{"formula": "CdZnSb4", "sg": "No. 19", "case": "(013) face", "xc": "DFT-r2SCAN", "surface formation energy [J/m^2]": 0.41}